{"formula": "MoSTe", "case": "2D sheet", "xc": "PBEsol", "remark": "doubtful", "conduction band minimum below the vacuum level [eV]": 4.05}
{"formula": "CoNiGeSi", "sg": "P21", "xc": "PBE", "ΔEf [eV/atom]": -0.33}
{"formula": "tetragonal WSi2", "sg": "I4/mmm, no. 139", "case": "Ge-for-Si substitution (Ge_{Si}), 1-in-18 replacement", "xc": "PBEsol", "substitutional energy [eV]": 0.76}
{"formula": "K3B2Nb3O12", "sg": "P-62m, no. 189", "case": "neutral Nb-on-K antisite (Nb_{K}), 40-atom host supercell", "xc": "PBE", "average displacement of first-nearest-neighbor atoms away from the defect site [angstrom]": -0.152, "maximum host-atom displacement Δr_max [angstrom]": 0.590}
{"formula": "BiSbS3", "sg": "Cm, no. 8", "xc": "r²SCAN+D3(BJ)", "a-axis length [angstrom]": 14.44, "b lattice parameter [angstrom]": 3.848, "c [angstrom]": 9.263, "ρ [g/cc]": 5.532, "nearest-neighbor distance averaged over all atoms [angstrom]": 2.538, "∠(a, c) of the conventional cell [°]": 95.27}
{"formula": "Cu2Ag3Al", "sg": "P2/m", "xc": "r2SCAN", "calculated band gap [eV]": 0.00}
{"formula": "ZrTiN2(10-10) slab", "sg": "R-3m, no. 166", "case": "3.6 Å slab", "xc": "PBE", "surface energy per unit area [J/m2]": 2.49}
{"formula": "alpha-ZrNBr", "case": "2D sheet, 2L", "xc": "LDA", "conduction band minimum below the vacuum level [eV]": 4.88}
{"formula": "TiGeN2O", "sg": "Cc, no. 9", "xc": "AM05", "remark": "doubtful: it includes the strain energy of another functional's geometry", "ΔEf [eV/atom]": -1.30}
{"formula": "GaAl2As3", "sg": "Imm2, no. 44", "xc": "MACE-MPA-0 (machine-learned potential)", "ΔEf [eV/atom]": -0.44}
{"formula": "hexagonal Y2O3(0001) slab", "sg": "P-3m1, no. 164", "case": "5.8 Å slab", "xc": "LDA", "conduction band minimum below the vacuum level [eV]": 2.87, "experiment": "Y2O3 (Ia-3): electron affinity 1.84 eV"}
{"formula": "Zn2CdHg3Te6", "sg": "Cm, no. 8", "xc": "PBEsol", "ΔEf [eV/atom]": -0.27}